Calculated properties

[DFT-LDA] TaPI in P-6m2, P-6m2 order with 35% unlike pairs (remark: doubtful: it includes the strain energy of another functional's geometry): total energy with respect to the P6̄m2 configuration with 30% unlike-atom pairs = -96.90 meV/atom